r²SCAN predicts that BiO$_{6}$ScSr$_{2}$ [P2$_{1}$/c] has a volumetric mass density of 6.31 g/cc, a decomposition energy ΔE$_{d}$ (compound minus competing phases) of -57 meV per atom and a cohesive energy of 5.37 eV per atom. r2SCAN+rVV10 predicts that Br$_{6}$CuRb$_{2}$Rh [C2/m] has a volumetric mass density of 5.05 g/cc and a cohesive energy of 3.13 eV per atom. r²SCAN gives Li$_{8}$O$_{9}$Sb$_{2}$ [P$\bar{1}$] (spin polarisation off) a volumetric mass density of 3.96 g/cc and a cohesive energy of 4.22 eV per atom. r²SCAN gives As$_{5}$Co$_{5}$Hf$_{3}$Ti$_{2}$ [R3m] a volumetric mass density of 9.37 g/cc, a decomposition energy ΔE$_{d}$ (compound minus competing phases) of 9 meV per atom and a cohesive energy of 5.25 eV per atom. In the lab, Bi2CuO4 (kusachiite, P4/ncc) shows a density of 8.5 g/cm³. r²SCAN predicts that Bi$_{2}$CuO$_{4}$ [I4cm] has a volumetric mass density of 8.34 g/cc, a decomposition energy ΔE$_{d}$ (compound minus competing phases) of 88 meV per atom and a cohesive energy of 3.91 eV per atom. r²SCAN gives Li$_{4}$NbO$_{5}$Rb [P$\bar{1}$] a volumetric mass density of 3.89 g/cc and a cohesive energy of 4.93 eV per atom. r²SCAN gives Cd2Os(CN)6 [P-31m] a volumetric mass density of 4.09 g/cc, a decomposition energy ΔE$_{d}$ (compound minus competing phases) of 114 meV per atom and a cohesive energy of 5.54 eV per atom. r2SCAN+U gives CoFeLiO$_{3}$ [C2/m] a volumetric mass density of 5.10 g/cc. PBE predicts that SrSiF6 [F-43m] has a volumetric mass density of 3.31 g/cc, a decomposition energy ΔE$_{d}$ (compound minus competing phases) of 21 meV per atom and a cohesive energy of 5.10 eV per atom. PBE gives Li$_{5}$Sn [P6/mmm] a volumetric mass density of 2.34 g/cc, a cohesive energy of 2.16 eV per atom and a Fermi-level density of states of 0.44 per eV per atom. r²SCAN predicts that AuSb$_{3}$Zr$_{5}$ [P6$_{3}$/mcm] has a volumetric mass density of 8.72 g/cc, a cohesive energy of 5.22 eV per atom and a Fermi-level density of states of 0.40 per eV per atom. r²SCAN gives Cu$_{4}$F$_{18}$Mn$_{5}$ [P2$_{1}$/c] a volumetric mass density of 4.36 g/cc, a decomposition energy ΔE$_{d}$ (compound minus competing phases) of 1 meV per atom and a cohesive energy of 4.20 eV per atom.